r²SCAN gives the (001) silver sulfite surface [P2_1/c] (O termination above Ag, from the bulk band edges) a conduction band minimum below the vacuum level of 3.63 eV.